Calculated properties

Calculations on the reaction Ru(chd)(CO)3 → C9H7O3Ru* + H* (by C-H scission; Ru(chd)(CO)3 = tricarbonyl(1,3-cyclohexadiene)ruthenium) at a full inhibitor layer of (dimethylamino)trimethylsilane (bound by SiMe3(NMe2) → SiC5H14N* + ½ H2; 1.9 per nm²) on Ru(0001) (clean surface) (lateral cell area 1.57 nm², under 10 Pa of gas) with transition-state theory on optB88-vdW//r2SCAN+rVV10 (remark: not checked against measurements; from a constrained structure, not a true saddle; the inhibitors move aside, over an unknown barrier; the top may be a constrained point on the way into the layer; with estimated vibrations) yield a decadic logarithm of the rate coefficient in s⁻¹ for reaction out of the adsorbed state at 250 °C of 1.7.
Calculations on the reaction Mo(C6H6)2 → C12H11Mo* + H* (by C-H scission) at a full inhibitor layer of acetic acid (bound by AcOH → C2H3O2* + ½ H2; 7.4 per nm²), less one molecule per cell, on W(110) (clean surface) (lateral cell area 1.48 nm², under 10 Pa of gas) with transition-state theory on rev-vdW-DF2//r2SCAN+rVV10 (remark: not checked against measurements; a higher saddle may lie on the way; a lower path may exist; a spectator ligand has slipped on or left its metal; with estimated vibrations) yield a decadic logarithm of the rate coefficient in s⁻¹ for reaction out of the adsorbed state at 250 °C of -28.4.
With transition-state theory on rev-vdW-DF2//r2SCAN+rVV10, we obtain for the reaction O-[C3H9Si]* + HfCl4 → O-HfCl3* + [C3H9Si]Cl at a full inhibitor layer of (dimethylamino)trimethylsilane (bound by SiMe3(NMe2) + H* → SiC3H9* + C2H7N; 3.4 per nm²), less one molecule per cell, on amorphous TiO2 with 4.1 OH per nm² (1.46 nm² cell, gas at 10 Pa) (remark: not checked against measurements; one patch of a glass that a learned potential made; with estimated vibrations) a decadic logarithm of the rate coefficient in s⁻¹ for reaction out of the adsorbed state at 250 °C of -2.1.
Calculations on the reaction O-H* + SiH2(NEt2)2 → O-SiH(NEt2)2* + H2 (SiH2(NEt2)2 = bis(diethylamino)silane) on methylated a-SiO₂ (SiOCH model) with 2.8 Si-CH₃ and 1.4 OH per nm² (lateral cell area 1.45 nm², under 10 Pa of gas) with transition-state theory on ωB97M-V//r2SCAN+rVV10 (remark: r2SCAN+rVV10 missed its lab check on sticking probabilities; one patch of a glass that a learned potential made; the slab may have a lower form; with estimated vibrations) yield a decadic logarithm of the rate coefficient in s⁻¹ for reaction out of the adsorbed state at 250 °C of -3.1.
Calculations on the reaction HfCpCl3 → HfCl3* + C5H5* (HfCpCl3 = trichloro(cyclopentadienyl)hafnium) at a full inhibitor layer of butanethiol (bound by BuSH → C4H9S* + ½ H2; 6.1 per nm²) on Cu(111) (clean surface) (lateral cell area 1.48 nm², under 10 Pa of gas) with transition-state theory on optB88-vdW//r2SCAN+rVV10 (remark: not checked against measurements; a surface atom is drawn up, over an unknown barrier; from a constrained structure, not a true saddle; its electronic state is in doubt; with estimated vibrations) yield a decadic logarithm of the rate coefficient in s⁻¹ for reaction out of the adsorbed state at 250 °C of -26.8.
With transition-state theory on optB88-vdW//r2SCAN+rVV10, we obtain for the reaction Ru(chd)(CO)3 → RuC9H8O3(NH2)* (in which the surface's Si-N bond parts, with what it took from the surface in brackets; Ru(chd)(CO)3 = tricarbonyl(1,3-cyclohexadiene)ruthenium) on a-Si₃N₄ slab terminated by NH₂ (4.3 nm⁻²) and NH (4.3 nm⁻²) (lateral cell area 1.16 nm², under 10 Pa of gas) (remark: r2SCAN+rVV10 missed its lab check on sticking probabilities; its edge-sharing tetrahedra may be unusually reactive; one patch of a glass that a learned potential made; the slab has a lower form; with estimated vibrations) a decadic logarithm of the rate coefficient in s⁻¹ for reaction out of the adsorbed state at 250 °C of -5.5.
Calculations on the reaction O-H* + Ru(tmm)(CO)3 → O-Ru(CO)3(tmm·H)* (Ru(tmm)(CO)3 = tricarbonyl(trimethylenemethane)ruthenium) at a full inhibitor layer of bis(dimethylamino)dimethylsilane (bound by SiMe2(NMe2)2 + H* → SiC4H12N* + C2H7N; 1.4 per nm²) on Cu2O(100) with 5.6 bridging OH per nm² (a model of copper's native oxide) (1.43 nm² cell, gas at 10 Pa) with transition-state theory on HSE06-D3(BJ)//r2SCAN+rVV10 (remark: not checked against measurements; with estimated vibrations) yield a decadic logarithm of the rate coefficient in s⁻¹ for reaction out of the adsorbed state at 250 °C of -2.8.
Calculations on the reaction C3H9Si* + H2 → C3H10Si + H* at a full inhibitor layer of (dimethylamino)trimethylsilane (bound by SiMe3(NMe2) + H* → SiC3H9* + C2H7N; 2.5 per nm²) on OH-terminated amorphous HfO₂ (6.7 OH nm⁻²) (lateral cell area 1.19 nm², under 10 Pa of gas) with transition-state theory on HSE06-D3(BJ)//r2SCAN+rVV10 (remark: r2SCAN+rVV10 missed its lab check on layers' densities and losses; one patch of a glass that a learned potential made; with estimated vibrations) yield a decadic logarithm of the rate coefficient in s⁻¹ for reaction out of the adsorbed state at 250 °C of -12.8.